[r2SCAN+rVV10, from the Fermi surface] chromium dioxide (CrO₂) (I4/m): average plasma frequency ω_p = 1.25 eV [measured: CrO2 (rutile, P42/mnm): plasma energy 2 eV (film, approximate, decoupled (unscreened) plasma energy, optical reflectivity)]
[r2SCAN] In₂Ba₅Se₈ (Fmm2), (001) surface: surface energy per unit area = 0.26 J/m^2
[r2SCAN+D4] zirconium silicon telluride (ZrSiTe) (P4/nmm): ρ_calc = 6.05 g/cc, signed distance to the hull of all other phases (positive above) = -41 meV atom⁻¹, electronic density of states at the Fermi level N(E_F) = 0.22 per eV per atom [measured: density 6.309 g/cm³ (tetragonal, X-ray density from lattice parameters)]
[AMSET (r2SCAN's bands fitted to HSE06's, with spin-orbit coupling)] RuTe2 (Pa-3), temperature: 600, bands: hse06, carriers: holes, doping: 21: μ_h (AMSET, 600 K) = 32 cm2/V·s, second-best-axis μ_p at 600 K computed with AMSET = 32 cm2/V·s, Fröhlich scattering fraction for holes in the impurity-free crystal at 600 K = 94 %, polar optical phonon scattering rate of holes in the pure crystal at 600 K = 47.4 per ps, AMSET hole mobility at p = 10²¹ cm⁻³ and 600 K = 57 cm2/V·s, electrical conductivity at a hole concentration of 10²¹ cm⁻³ and 600 K (AMSET) = 9134 S/cm
[Boltzmann equation in r2SCAN] Rh₃LaO₆ (Pnma): coherence fraction κ_C/(κ_P + κ_C) at room temperature from r2SCAN BTE calculations = 6.12 %, mean fractional phonon linewidth ⟨Γ/ω⟩ at room temperature from r²SCAN = 0.7 %
[r2SCAN] RbTeO₃ (C2/c), (101̄) surface: surface energy per unit area = 0.32 J/m^2
[PBEsol] AgRhY₂ (Fm3̄m), (111) surface: surface energy per unit area = 1.23 J/m^2
[r2SCAN+D4] Pt₃Se₄ (R3̄m): bulk elastic modulus = 64 GPa
[HSE06] Mg₆LuNaS₈ (P3̄m1): E_f = -1.66 eV per atom
[Meep, on r2SCAN] Ir₃LaSiB (P6̄m2): image contrast of the mask's dense lines = 98.6 %, mask-induced best-focus difference between two pitches = 6.2 nm
[r2SCAN+rVV10] Hf₃CaS₆ (I4₁/amd), (001) surface: vacuum work function = 4.08 eV
[PBEsol] scandium monocarbide (ScC) (P6̄m2): volume per atom = 12.3 Å³ per atom